Computed values

compound  symmetry  case  functional  remark  result
Ru6Co8CuAg  P1  -  PET-OMat-S (machine-learned potential)  -  transverse acoustic velocity vT in polycrystalline form 2.925 km s⁻¹; elastic Debye temperature θD 418.6 K
LaPt2ZnSi  P4/nmm  neutral C interstitial, 30-atom cell, from the pure elements  HSE06  doubtful: it includes the strain energy of another functional's geometry  energy of formation 1.65 eV
Al  I4/mmm  lead substitutional, 1/36 substitution  LDA  -  near-Fermi-level density of states (DOS, window half-width ≈ 0.4 eV) 0.421 states/eV per atom
Mg5Pt4Zn4  P-1  neutral vacancy on the platinum sublattice, periodic cell with 26 atoms  TASK  -  near-Fermi-level density of states (DOS, window half-width ≈ 0.4 eV) 0.270 states/eV per atom
Hf2S  P63/mmc  -  LAK  -  near-Fermi-level density of states (DOS, window half-width ≈ 0.4 eV) 0.406 states/eV per atom
Ca2NBr(11-20) slab  R-3m  t_film = 5.5 Å  rSCAN  -  IP 3.00 eV
WMoS3Se  C2/m  two-dimensional crystal, 2 layers thick  HSE06+D3(BJ)  -  calculated direct gap Eg,dir 1.987 eV; hole effective mass mh* harmonically averaged over directions 1.163 mₑ
MgCd2Zn3S6  P3m1  -  RS-DDH  -  calculated largest energy gap near the Fermi level 2.889 eV; calculated highest occupied to lowest unoccupied eigenvalue gap 2.889 eV